Calculated properties

elementary step SiHOC(CH3)(CHC(CH3)(O))(ads) → acac(ads) + SiH(ads) on the Ir(100) surface, acac: acetylacetonate by rev-vdW-DF2 (remark: this method missed its lab check) => activation energy from the adsorbed reactant 0.28 eV
reaction Ru(CH2CHCH2)2(cod)* → Ru(CH2CHCH2)(CH2CCH2)(cod)* + H* on Ru(0001) precovered with 7.5 CO per nm², 1.59 nm² cell, cod: 1,5-cyclooctadiene by RPBE//rev-vdW-DF2 (remark: the reactant is unbound in this method, so this means little) => activation energy from the adsorbed reactant 0.34 eV
the reaction N2H4* → NH2NH* + H* on Mo(110) precovered with 2.9 (CH3)3CN per nm², 1.75 nm² cell by optB88-vdW//rev-vdW-DF2 (remark: the same calculation in rev-vdW-DF2 missed its lab check on clean surfaces' barriers) => activation energy from the adsorbed reactant 0.55 eV, reverse activation energy relative to the separately adsorbed products 2.04 eV
CH3OH* → CH3O* + H* on Rh(100) by r2SCAN+rVV10//rev-vdW-DF2 (remark: the same calculation in rev-vdW-DF2 missed its lab check) => activation energy from the adsorbed reactant 0.46 eV, transition-state energy relative to the gas-phase reactant -0.36 eV